Simulation summary

(10-10) L11-ordered AuCu surface, 12.2 Å film
functional: EAM (force field)
surface energy: 1.54 J/m2

Co3Ni4 (I4/mmm)
functional: PBEsol
density of states within about 0.4 eV of the Fermi level: 1.166 states/eV per atom
spin polarisation near the Fermi level: -62.13 %
largest spin moment on one atom: 1.715 μB

AuRh2Y3Zn3 (P31m, No. 157), neutral rhodium vacancy defect, 27-atom cell
functional: r2SCAN
mean outward shift of the defect site's first shell of neighbours: 0.043 Å
largest shift of a host atom: 0.084 Å

ScO (R-3m), Ta substituting for Sc (6-fold site), 3.85% Ta
functional: HSE06
computed gap between filled and empty levels: 0.100 eV

BaInZn (C2/m, No. 12)
functional: HSE06
remark: doubtful: it includes the strain energy of another functional's geometry
energy of formation: -0.35 eV/atom

Bi3S4Sb3Te5 (P1, No. 1), two-dimensional structure, 2 layers
functional: LDA
remark: doubtful
electron affinity: 4.63 eV

Ir5InGa4 (P4/mmm), (110) surface, 8.5 Å film
functional: LDA
work function: 5.14 eV

CdMgSTe (R3m, No. 160)
functional: N12
computed band gap: 0.49 eV

(010) GeIrY surface (Pnma, No. 62), 8.5 Å film
functional: rev-vdW-DF2
work function: 3.89 eV

MgTiAu4 (Cmmm), (010) surface, 12.9 Å film
functional: MS-PBEl
work function: 4.89 eV

NaBC (P63/mmc)
functional: LDA
remark: doubtful: it includes the strain energy of another functional's geometry
energy of formation: -0.07 eV/atom

NO2Zr6 (Pnnm, No. 58)
functional: LDA
density of states within about 0.4 eV of the Fermi level: 0.607 states/eV per atom